crystal, system, method, remark, stable charge state q at EF = EV (GaN) [e], "favored charge state under n-type-limit conditions, EF = EC of GaN [e]"
"•N≡Si2Ga dangling bond with an added F, near the interface of Si3N4 on polar-face GaN", "1.1 Å into the amorphous Si3N4 from interface 1, the Ga face, (0001), of GaN against Si3N4", r2SCAN meta-GGA, one site in one model; shallow levels aren't counted; a lower structure may be missing; the passivant doesn't stay bonded at the defect; the defect moves or rebonds away from this site, -1, -2
an N dangling bond (backed by three Ga) with added F near the interface of Al2SiO5 on GaN(0001), "1.2 Å into the GaN from interface 2, the N face, (000-1), of GaN against Al2SiO5", r2SCAN meta-GGA, one site in one model; shallow levels aren't counted; a lower structure may be missing; the passivant doesn't stay bonded at the defect; the defect moves or rebonds away from this site; the carrier is trapped on other atoms nearby; its depth differs with its charge, 1, -2
(V_O + H) near the interface of GaN(1-100) with overlying SiO2, 0.7 Å into the amorphous SiO2 from interface 1, HISS, one site in one model; shallow levels aren't counted; the passivant doesn't stay bonded at the defect, 3, 1
C on N's site with added H near the interface of Al2O3 on GaN(0001), "1.5 Å into the GaN from interface 1, the Ga face, (0001), of GaN against Al2O3", HSE06 hybrid DFT, one site in one model; shallow levels aren't counted; includes a wider rearrangement of the stack; its depth differs with its charge, 4, 0.00